According to HISS, pseudowollastonite-type SrSiO3 has a calculated E_g (HISS) of 7.36 eV and a calculated smallest vertical gap relative to the band gap E_g, both from HISS of 0.06 eV.

According to HISS, ordered Ga0.875Al0.125As (F-43m) has a calculated E_g (HISS) of 1.84 eV.

According to HISS, ZnGaPS (R3m) has a calculated E_g (HISS) of 3.12 eV and a calculated smallest vertical gap relative to the band gap E_g, both from HISS of 0.20 eV.

At the HISS level, wurtsalt ZnZrN2 (P3m1) shows a calculated E_g (HISS) of 3.77 eV and a calculated smallest vertical gap relative to the band gap E_g, both from HISS of 0.81 eV.

At the HISS level, ordered Hg0.5Cd0.5O (C2/m) shows a calculated E_g (HISS) of 2.76 eV and a calculated smallest vertical gap relative to the band gap E_g, both from HISS of 0.02 eV.

At the HISS level, ordered Mg0.2Zn0.8O (P3m1) shows a calculated E_g (HISS) of 3.63 eV and a calculated smallest vertical gap relative to the band gap E_g, both from HISS of 0.00 eV. In the lab, Mg0.2Zn0.8O (alloy, wurtzite, P63mc) shows an optical gap of 3.75 eV (film, 300 K, nominal composition, Mg fraction 0.1725 by EDX, Tauc plot of absorption).

At the HISS level, BaGa2Se4 (Cccm) shows a calculated E_g (HISS) of 3.19 eV and a calculated smallest vertical gap relative to the band gap E_g, both from HISS of 0.11 eV.

At the HISS level, Ti5Al2CN2 (R-3m) shows a calculated E_g (HISS) of 0.00 eV.

At the HISS level, Al2GeSe (I-42d) shows a calculated E_g (HISS) of 2.07 eV and a calculated smallest vertical gap relative to the band gap E_g, both from HISS of 0.20 eV.

At the HISS level, Ag2HgSiSeS3 (Cm) shows a calculated E_g (HISS) of 1.79 eV and a calculated smallest vertical gap relative to the band gap E_g, both from HISS of 0.17 eV.

At the HISS level, Cu2ZnSiS4 (Pc) shows a calculated E_g (HISS) of 3.68 eV and a calculated smallest vertical gap relative to the band gap E_g, both from HISS of 0.00 eV. Measurements on Cu2ZnSiS4 (orthorhombic, wurtzite-derived, Pmn21) find a band gap of 3.04 eV.

At the HISS level, Lu2CdSe4 (Fd-3m) shows a calculated E_g (HISS) of 1.92 eV and a calculated smallest vertical gap relative to the band gap E_g, both from HISS of 0.00 eV.

At the HISS level, (NS2)(AsF6) (C2/m) shows a calculated E_g (HISS) of 3.61 eV and a calculated smallest vertical gap relative to the band gap E_g, both from HISS of 0.01 eV.

According to HISS, delafossite AgInO2 (R-3m) has a calculated E_g (HISS) of 2.43 eV and a calculated smallest vertical gap relative to the band gap E_g, both from HISS of 0.99 eV. Measurements on it find a band gap of 2.0 eV.

According to HISS, SrY2S4 (Pnma) has a calculated E_g (HISS) of 3.21 eV and a calculated smallest vertical gap relative to the band gap E_g, both from HISS of 0.00 eV. In the lab, SrY2S4 (Pnma) shows a band gap of 3.1 eV (orthorhombic).

According to HISS, Ca2Al2O5 (Ima2) has a calculated E_g (HISS) of 6.27 eV and a calculated smallest vertical gap relative to the band gap E_g, both from HISS of 0.00 eV.